First-principles data

C5H18B9N (P-1, triclinic) by r2SCAN+rVV10 => formation enthalpy -0.07 eV per atom
CaYAuIn (P4mm) by DFT-r2SCAN => absorption cross section per unit volume of a small sphere in water from 400 to 700 nm 21 μm²/μm³, absorption cross section per unit volume of a small sphere in water from 700 to 1350 nm 7.3 μm²/μm³
CaGeF6 (P312) by DFT-r2SCAN => minimum Ge–F interatomic distance 1.80 Å, minimum Ca–F interatomic distance 2.27 Å
RhMn2 (Pnma, orthorhombic) by DFT-r2SCAN => V_zz(Rh) 3.08 ×10²¹ V/m², quadrupole asymmetry parameter for rhodium 0.05
BiPd8Sr3 (R3m, rhombohedral) by DFT-r2SCAN => lightness (L*) 77, CIELAB red-green coordinate a* 1, b* 3, chroma C* 3
MnGeO (Imm2, orthorhombic) by DFT-r2SCAN => formation enthalpy -0.99 eV per atom
Al2InZn2 (I4/mmm, tetragonal) by DFT-r2SCAN => width of the hyperbolic region 0.00 eV, ⟨ε_2^inter⟩ (800–2500 nm) 64
Ce2HTe2F (P-6m2, hexagonal) by DFT-r2SCAN => minimum Ce–F interatomic distance 2.44 Å, minimum Ce–H interatomic distance 2.44 Å, minimum Ce–Te interatomic distance 3.27 Å